When an O atom (bonded to 1 Ga and 2 Zn; 3.42 Å from the defect) at interstitial H (charge +1; as a hydroxyl; nearest metals Zn at 2.5 Å, Zn at 2.7 Å, Zn at 2.8 Å, Ga at 2.8 Å and Ga at 3.1 Å) in amorphous Ga-Zn mixed oxide with a molar Ga-to-Zn ratio of 1:2 is calculated with DFT-r2SCAN (remark: not checked against measurements; a learned potential made the glass; includes a lasting rearrangement of the glass; without the cell's charged background, about 0.2 eV higher per unit of positive charge; with the core hole its sign may differ), the initial-state O 1s core-level shift (CLS) from the mean O binding energy in the defect-free film is -0.26 eV and the initial-state contribution to the O 1s binding energy shift, referenced to the same atom with no defect present is 0.01 eV.
When an O atom (bonded to 2 In and 1 Ga; 2.91 Å from the defect) at an O vacancy (charge 0; the missing O was bonded to 4 In; nearest metals In at 1.6 Å, In at 2.0 Å, In at 2.2 Å, In at 2.6 Å and Ga at 3.7 Å) in amorphous oxide with a metal composition of In:Ga:Zn = 4:1:1 is calculated with DFT-r2SCAN (remark: not checked against measurements; a learned potential made the glass; it may ionize in a larger cell; with the core hole its sign may differ), the initial-state O 1s core-level shift (CLS) from the mean O binding energy in the defect-free film is 0.12 eV and the initial-state contribution to the O 1s binding energy shift, referenced to the same atom with no defect present is 0.31 eV.
We ran DFT-r2SCAN on an O atom (bonded to 1 In and 2 Ga; 3.43 Å from the defect) at an O vacancy (charge 0; the missing O was bonded to 3 In and 1 Ga; nearest metals Ga at 1.7 Å, In at 2.0 Å, In at 2.5 Å, In at 2.7 Å and In at 3.2 Å) in amorphous In-Ga mixed oxide with a molar In-to-Ga ratio of 1:1 (remark: not checked against measurements; a learned potential made the glass; it may ionize in a larger cell; with the core hole its sign may differ) and found that its initial-state O 1s core-level shift (CLS) from the mean O binding energy in the defect-free film is -0.51 eV and its initial-state contribution to the O 1s binding energy shift, referenced to the same atom with no defect present is -0.09 eV.
When an O atom (bonded to 3 In and 1 Ga; 3.81 Å from the defect) at an O vacancy (charge +2; the missing O was bonded to 2 In, 1 Ga and 1 Zn; nearest metals Zn at 2.0 Å, In at 2.4 Å, Ga at 2.6 Å, In at 2.8 Å and Zn at 3.2 Å) in melt-quenched amorphous InGaZnO4 (quench rate 3 K/ps) is calculated with DFT-r2SCAN (remark: not checked against measurements; a learned potential made the glass; without the cell's charged background, about 0.2 eV higher per unit of positive charge; with the core hole its sign may differ), the initial-state O 1s core-level shift (CLS) from the mean O binding energy in the defect-free film is 0.87 eV and the initial-state contribution to the O 1s binding energy shift, referenced to the same atom with no defect present is 0.17 eV.
We ran DFT-r2SCAN on an O atom (bonded to 3 In and 1 Zn; 3.31 Å from the defect) at an O vacancy (charge +2; the missing O was bonded to 4 In; nearest metals In at 2.1 Å, In at 2.4 Å, In at 2.6 Å, In at 2.6 Å and Zn at 3.4 Å) in amorphous oxide with a metal composition of In:Ga:Zn = 10:1:1 (remark: not checked against measurements; a learned potential made the glass; without the cell's charged background, about 0.2 eV higher per unit of positive charge; with the core hole its sign may differ) and found that its initial-state O 1s core-level shift (CLS) from the mean O binding energy in the defect-free film is 0.46 eV and its initial-state contribution to the O 1s binding energy shift, referenced to the same atom with no defect present is -0.07 eV.
We ran DFT-r2SCAN on an O atom (neighbours Zn at 1.91 Å (which has 4 O), In at 2.14 Å (6 O), In at 2.18 Å (5 O), In at 2.25 Å (6 O)) in amorphous oxide with a metal composition of In:Ga:Zn = 2:2:1 (defect-free, quenched sample 1) (remark: not checked against measurements; a learned potential made the glass) and found that its initial-state O 1s core-level shift (CLS) from the mean O binding energy in the defect-free film is -0.42 eV.
When an O atom (bonded to 2 In and 1 Ga; 2.90 Å from the defect) at an O vacancy (charge +2; the missing O was bonded to 1 In, 1 Ga and 1 Zn; nearest metals In at 2.8 Å, Zn at 2.9 Å, Ga at 3.1 Å, In at 3.3 Å and Ga at 3.5 Å) in amorphous In-Ga-Zn oxide (In:Ga:Zn = 2:3:1) is calculated with DFT-r2SCAN (remark: not checked against measurements; a learned potential made the glass; includes a lasting rearrangement of the glass; without the cell's charged background, about 0.2 eV higher per unit of positive charge; with the core hole its sign may differ), the initial-state O 1s core-level shift (CLS) from the mean O binding energy in the defect-free film is -0.11 eV and the initial-state contribution to the O 1s binding energy shift, referenced to the same atom with no defect present is 0.31 eV.
We ran DFT-r2SCAN on an O atom (bonded to 1 Ga and 2 Zn; 3.47 Å from the defect) at an O vacancy holding two H (charge +2; as one H on metal and a hydroxyl; the missing O was bonded to 2 Ga and 1 Zn; nearest metals Ga at 1.7 Å, Ga at 2.1 Å, Zn at 2.2 Å, Zn at 3.3 Å and Zn at 3.5 Å) in amorphous Ga-Zn mixed oxide with a molar Ga-to-Zn ratio of 1:1 (remark: not checked against measurements; a learned potential made the glass; without the cell's charged background, about 0.2 eV higher per unit of positive charge; with the core hole its sign may differ) and found that its initial-state O 1s core-level shift (CLS) from the mean O binding energy in the defect-free film is -0.31 eV and its initial-state contribution to the O 1s binding energy shift, referenced to the same atom with no defect present is 0.10 eV.
We ran DFT-r2SCAN on an O atom (bonded to 2 In and 1 Ga; 3.44 Å from the defect) at an O vacancy holding one H (charge +1; as H on metal; the missing O was bonded to 1 Ga and 2 Zn; nearest metals Ga at 1.9 Å, Zn at 2.0 Å, Zn at 2.3 Å, In at 3.0 Å and Ga at 3.4 Å) in amorphous oxide with a metal composition of In:Ga:Zn = 5:1:3 (remark: not checked against measurements; a learned potential made the glass; without the cell's charged background, about 0.2 eV higher per unit of positive charge; with the core hole its sign may differ) and found that its initial-state O 1s core-level shift (CLS) from the mean O binding energy in the defect-free film is -0.53 eV and its initial-state contribution to the O 1s binding energy shift, referenced to the same atom with no defect present is 0.04 eV.
We ran DFT-r2SCAN on an O atom (bonded to 2 In, 1 Ga and 1 Zn; to 2 In and 1 Ga without the defect; 3.25 Å from the defect) at interstitial H (charge -1; as a hydroxyl; nearest metals In at 2.5 Å, Zn at 2.6 Å, Ga at 2.6 Å, In at 2.6 Å and In at 3.0 Å) in amorphous In-Ga-Zn oxide (In:Ga:Zn = 2:1:1) (remark: not checked against measurements; a learned potential made the glass; it may ionize in a larger cell; metals trap two of the electrons, and in HSE06 such forms are almost never as stable as charge +1; includes a lasting rearrangement of the glass; without the cell's charged background, about 0.2 eV higher per unit of positive charge; with the core hole its sign may differ) and found that its initial-state O 1s core-level shift (CLS) from the mean O binding energy in the defect-free film is -0.06 eV and its initial-state contribution to the O 1s binding energy shift, referenced to the same atom with no defect present is -0.21 eV.
When an O atom (bonded to 2 In and 2 Zn; 2.81 Å from the defect) at interstitial H (charge -1; as a hydroxyl; nearest metals In at 2.5 Å, Zn at 2.7 Å, In at 2.8 Å, In at 2.8 Å and In at 3.1 Å) in amorphous oxide with a metal composition of In:Ga:Zn = 2:1:3 is calculated with DFT-r2SCAN (remark: not checked against measurements; a learned potential made the glass; it may ionize in a larger cell; metals trap two of the electrons, and in HSE06 such forms are almost never as stable as charge +1; includes a lasting rearrangement of the glass; without the cell's charged background, about 0.2 eV higher per unit of positive charge; with the core hole its sign may differ), the initial-state O 1s core-level shift (CLS) from the mean O binding energy in the defect-free film is -0.07 eV and the initial-state contribution to the O 1s binding energy shift, referenced to the same atom with no defect present is -0.03 eV.
We ran DFT-r2SCAN on an O atom (bonded to 1 In and 2 Ga; 2.99 Å from the defect) at interstitial H (charge -1; as H on metal; nearest metals Zn at 1.8 Å, In at 1.9 Å, Ga at 2.7 Å, In at 3.2 Å and Ga at 3.2 Å) in amorphous In-Ga-Zn oxide (In:Ga:Zn = 1:3:2) (remark: not checked against measurements; a learned potential made the glass; usually not the lowest form at this charge; without the cell's charged background, about 0.2 eV higher per unit of positive charge; with the core hole its sign may differ) and found that its initial-state O 1s core-level shift (CLS) from the mean O binding energy in the defect-free film is -0.05 eV and its initial-state contribution to the O 1s binding energy shift, referenced to the same atom with no defect present is 0.24 eV.
We ran DFT-r2SCAN on an O atom (bonded to 3 In and 1 Zn; 3.22 Å from the defect) at interstitial H (charge -1; as H on metal; nearest metals In at 1.7 Å, In at 3.1 Å, In at 3.3 Å, Ga at 3.6 Å and Zn at 3.7 Å) in amorphous oxide with a metal composition of In:Ga:Zn = 3:1:2 (remark: not checked against measurements; a learned potential made the glass; usually not the lowest form at this charge; without the cell's charged background, about 0.2 eV higher per unit of positive charge; with the core hole its sign may differ) and found that its initial-state O 1s core-level shift (CLS) from the mean O binding energy in the defect-free film is -0.48 eV and its initial-state contribution to the O 1s binding energy shift, referenced to the same atom with no defect present is 0.03 eV.
When an O atom (bonded to 4 Zn; 3.02 Å from the defect) at an O vacancy (charge +2; the missing O was bonded to 4 Zn; nearest metals Zn at 2.4 Å, Zn at 2.5 Å, Zn at 2.5 Å, Zn at 2.6 Å and Zn at 2.8 Å) in amorphous In-Zn mixed oxide with a molar In-to-Zn ratio of 1:3 is calculated with DFT-r2SCAN (remark: not checked against measurements; a learned potential made the glass; without the cell's charged background, about 0.2 eV higher per unit of positive charge; with the core hole its sign may differ), the initial-state O 1s core-level shift (CLS) from the mean O binding energy in the defect-free film is 0.22 eV and the initial-state contribution to the O 1s binding energy shift, referenced to the same atom with no defect present is 0.45 eV.
We ran DFT-r2SCAN on an O atom (bonded to 2 In and 2 Ga; 2.79 Å from the defect) at an O vacancy holding one H (charge -1; as H on metal; the missing O was bonded to 3 In and 1 Ga; nearest metals Ga at 1.3 Å, In at 1.7 Å, In at 2.6 Å, In at 2.6 Å and In at 3.7 Å) in amorphous In-Ga mixed oxide with a molar In-to-Ga ratio of 3:1 (remark: not checked against measurements; a learned potential made the glass; metals trap two of the electrons, and in HSE06 such forms are almost never as stable as charge +1; without the cell's charged background, about 0.2 eV higher per unit of positive charge; with the core hole its sign may differ) and found that its initial-state O 1s core-level shift (CLS) from the mean O binding energy in the defect-free film is 0.54 eV and its initial-state contribution to the O 1s binding energy shift, referenced to the same atom with no defect present is -0.19 eV.
When an O atom (bonded to 2 Ga and 1 Zn; 3.62 Å from the defect) at interstitial H (charge -1; as a hydroxyl; nearest metals Zn at 2.4 Å, Ga at 2.4 Å, Ga at 2.9 Å, Ga at 3.1 Å and Ga at 3.6 Å) in amorphous Ga-Zn mixed oxide with a molar Ga-to-Zn ratio of 5:1 is calculated with DFT-r2SCAN (remark: not checked against measurements; a learned potential made the glass; metals trap two of the electrons, and in HSE06 such forms are almost never as stable as charge +1; includes a lasting rearrangement of the glass; without the cell's charged background, about 0.2 eV higher per unit of positive charge; with the core hole its sign may differ), the initial-state O 1s core-level shift (CLS) from the mean O binding energy in the defect-free film is -0.09 eV and the initial-state contribution to the O 1s binding energy shift, referenced to the same atom with no defect present is -0.16 eV.